According to PBE0-D3(BJ) on r²SCAN+rVV10 geometries, the reaction B-O + HBr → B-Br + H-O of one molecule with one B-O bond in borophosphosilicate glass with three B and two P to 14 Si (modelled as Si28B6P4O75) (at one 1.38 Å bond picked as typical, with the attacked B bonded to 3 O, and the leaving O to 1 B and 1 P at an angle of 142° to the bond) (remark: the glass is a bond-switching model; a higher saddle may lie on the way) has a calculated transition-state band gap at Γ of 6.70 eV.
According to PBE0-D3(BJ) on r²SCAN+rVV10 geometries, the reaction Si-O + NH3 → Si-NH2 + H-O of one molecule with one Si-O bond in ZrSiO₄ glass (for a representative 1.68 Å bond between the Si under attack (bound to 4 O) and the leaving-group O (bound to 2 Si and 1 Zr, at 87° and 123° to the bond)) (remark: a learned potential made the glass) has a calculated gamma-point energy gap of the simulation cell before exposure to the molecule of 6.17 eV, a calculated HOMO–LUMO gap of the reactant-complex cell at Γ of 6.11 eV and a calculated zone-centre energy gap of the cell at the product geometry of 6.23 eV.